DFT (r2SCAN) predicts that rhombohedral Hg2Mg3SSe4 [R3m, no. 160] (uniaxial [0001] strain of +0.8%) has a cell volume per atom of 26.9 Å³/atom.
LDA (VWN) predicts that rhombohedral LaTiP2 (lanthanum titanium phosphide) [R-3m, no. 166] has a density of states N(E) averaged over approximately EF ± 0.2 eV of 0.584 states/eV per atom and a mean carrier speed at the Fermi energy of 3.890 10⁵ m/s.
DFT-PBEsol predicts that rhombohedral Mg2Mn2S3Se [R-3m, no. 166] (remark: not the ground state) has a formation energy from the elements of -0.90 eV atom⁻¹.
vdW-DF-cx gives hexagonal CaAu3Ni2 intermetallic [P6/mmm, no. 191] a density of states N(E) averaged over approximately EF ± 0.2 eV of 0.673 states/eV per atom and a maximum local spin moment of 0.000 μ_B.
EAM (force field) predicts that orthorhombic Ag5Cu2Au intermetallic [Amm2, no. 38] (remark: doubtful: it relaxed to a cell whose proportions differ from the given one's by over 8%) has a cell volume per atom of 16.0 Å³/atom.
GFN1-xTB (tight binding) gives trigonal AgCu8 intermetallic [P-31m, no. 162] (uniaxial [1-100] strain of +1%) an E_strained − E_unstrained of 0.347 meV/atom and an axial stress under uniaxial loading (tensile positive) of 0.580 GPa.
hybrid DFT (HSE06) gives trigonal TaNb6WC4 (tantalum niobium tungsten carbide) [P3m1, no. 156] (biaxially strained by -1% in the (0001) plane) a calculated bandgap energy of 0.00 eV.
DFT-PBEsol gives rhombohedral BaZrP2 (barium zirconium phosphide) [R-3m, no. 166] a C13 of 56.53 GPa, a C33 of 153.1 GPa, a C44 of 63.08 GPa, a Poisson's ratio (Voigt–Reuss–Hill average) of 0.256, a vL (polycrystal) of 5.189 km/s and a transverse acoustic velocity vT in polycrystalline form of 2.971 km/s.
LAK gives LiMgPdSn-type MnFeCoGa a density of states N(E) averaged over approximately EF ± 0.2 eV of 1.089 states/eV per atom, a mean carrier speed at the Fermi energy of 2.449 10⁵ m/s, a spin polarisation of the electronic states near the Fermi level of -67.53 % and a maximum local spin moment of 3.224 μ_B.
DFT-PBEsol predicts that Au2CuSn4 [R-3m] (on the lattice of Au2AgSn4) has a calculated bandgap energy of 0.00 eV.
PET-OMat-S (machine-learned potential) predicts that tetragonal Sn4ZnSe5 (tin zinc selenide) [I4, no. 79] (remark: without LO-TO splitting) has a highest phonon wavenumber at q = 0 (without LO–TO splitting) of 156 cm⁻¹.
DFT (r2SCAN) predicts that rhombohedral AlB3Sb4 [R3m, no. 160] has a cell volume per atom of 20.8 Å³/atom.
PET-OMat-S (machine-learned potential) predicts that hexagonal Zr2Pt2GaAl intermetallic [P-6m2, no. 187] has a formation energy from the elements of -0.95 eV atom⁻¹.
DFT (r2SCAN) predicts that tetragonal Li2BaCrO4 (lithium barium chromium oxide) [I-42m, no. 121] (spin spiral with a rotation angle of 90°) has a maximum local spin moment of 1.508 μ_B and a ΔE relative to the FM-initialised state of -0.543 meV per Cr atom.
DFT (LDA) gives C10H6Se2 [P-1] (at 1.5 GPa) a hole effective mass (harmonic mean over directions) of 1.781 m_e.
GAM predicts that Ti4Au3 [I4/mmm] has a density of states N(E) averaged over approximately EF ± 0.2 eV of 0.656 states/eV per atom.
SevenNet-l3i5 (machine-learned potential) predicts that trigonal MgLaNi2Ga2 intermetallic [P-3m1, no. 164] (biaxially strained by +1.6% in the (0001) plane) has a cell volume per atom of 18.5 Å³/atom.
DFT (r2SCAN) predicts that tetragonal TiTaO4 (titanium tantalum oxide) [I-4m2, no. 119] has a ρ of 6.455 g/cc, a mean distance to the closest neighbouring atom of 1.992 angstrom, a lattice constant a of 3.910 angstrom, a cell length c of 9.851 angstrom and an average distance from the Ta site to its 6 nearest neighbors of 1.990 angstrom.
rSCAN predicts that trigonal Al2B2P3As [P3m1, no. 156] has a formation energy from the elements of -0.24 eV atom⁻¹.
PET-MAD-S 1.6 (machine-learned potential) gives BaAg2SiO3Se [Cmm2] (-2% biaxial strain in the (100) plane) a cell volume per atom of 17.4 Å³/atom.
MACE-MPA-0 (machine-learned potential) predicts that orthorhombic IrCoNiSi6 (iridium cobalt nickel silicide) [Imm2, no. 44] has a cell volume per atom of 14.0 Å³/atom.
optB88-vdW gives triclinic HfNb3In2 intermetallic [P1, no. 1] (biaxially strained by -3% in the (001) plane) a density of states N(E) averaged over approximately EF ± 0.4 eV of 0.755 states/eV per atom.
hybrid DFT (HSE06) predicts that monoclinic Cu2B2S2TeSe [C2, no. 5] has a calculated bandgap energy of 2.19 eV.
hybrid DFT (HSE06) gives Fe3As2O8 [P-1] (+2% biaxial strain in the (001) plane) a lattice constant a of 5.309 angstrom, a unit-cell edge length b of 5.515 angstrom, a cell length c of 6.707 angstrom, a ρ of 4.327 g/cc, a mean distance to the closest neighbouring atom of 1.756 angstrom and a shortest bond length from As to its first coordination sphere of 1.669 angstrom.